With revPBE0+SOC, we obtain for BaCaAg<sub>2</sub>As<sub>2</sub> (space group P-3m1, #164) (+2% biaxial strain in (11-20), no Poisson relaxation) a computed band gap of 0.9 eV.